DFT results

Calculations on Pnma NiGe(101) on P63/mmc InSe(0001) with r²SCAN+rVV10 with HSE06 band edges (remark: this method failed a lab check: a barrier's change between two metals on one substrate) yield a φBn of 0.271 eV and a φBp of 0.850 eV. With r²SCAN+rVV10 with HSE06 band edges, we obtain for ML MoSSe (Se side down) on a Sn(101) electrode (remark: this method failed a lab check: a barrier's change between two contacts, against spectra) a φBn of 0.910 eV and a φBp of 1.04 eV. With r²SCAN+rVV10 with HSE06 band edges, we obtain for the CoGe(100)/SiC(110) [F4̄3m] interface (remark: this method failed a lab check: a barrier's change between two metals on one substrate) a φBn of 0.493 eV and a φBp of 1.73 eV. Calculations on the GaSb(100)–YSi interface with r²SCAN with HSE06 band edges (remark: this method failed a lab check: a barrier's change between two contacts on one III–V crystal; this method failed a lab check: a barrier's change between two nitrides or other such compounds on Si or Ge) yield a φBn of 0.219 eV and a φBp of 0.318 eV. Calculations on the PdGa(100)/MgMoN₂(0001) interface with r²SCAN+rVV10 with HSE06 band edges (remark: this method failed a lab check: a barrier's change between two metals on one substrate) yield a φBn of 1.46 eV and a φBp of -0.184 eV. Calculations on the AlGaAs₂(001)–Be interface with r²SCAN with HSE06 band edges (remark: this method failed a lab check: a barrier's change between two contacts on one III–V crystal; this method failed a lab check: a barrier's change between two nitrides or other such compounds on Si or Ge) yield a φBn of 0.798 eV and a φBp of 0.941 eV. With r²SCAN+rVV10 with HSE06 band edges, we obtain for the TiAlN₂(110) [rock salt (100)]/cubic CdSe(110) interface, fit 2 (remark: this method failed a lab check: a barrier's change between two metals on one substrate) a φBn of -0.267 eV and a φBp of 1.66 eV. Calculations on monolayer GeSe on WSi2(110) with r²SCAN+rVV10 with HSE06 band edges (remark: this method failed a lab check: a barrier's change between two contacts, against spectra) yield a φBn of 0.725 eV and a φBp of 1.14 eV. With r²SCAN+rVV10 with HSE06 band edges, we obtain for NiAl(110) deposited on rock salt-structured KBr(110) a φBn of 2.74 eV. With r²SCAN+rVV10 with HSE06 band edges, we obtain for the Re(101̄0)/CuNbO₃(021) interface (remark: this method failed a lab check: a barrier's change between two metals on one substrate) a φBn of 0.382 eV and a φBp of 1.86 eV. With r²SCAN with HSE06 band edges, we obtain for the InAs(100)–Sr interface (remark: this method failed a lab check: a barrier's change between two contacts on one III–V crystal; this method failed a lab check: a barrier's change between two nitrides or other such compounds on Si or Ge) a φBn of -0.777 eV and a φBp of 1.03 eV. With r²SCAN+rVV10 with HSE06 band edges, we obtain for the Pd₃Te₂(010)/tetragonal PbTiO₃(100) interface (remark: this method failed a lab check: a barrier's change between two metals on one substrate) a φBn of 1.41 eV and a φBp of 1.45 eV.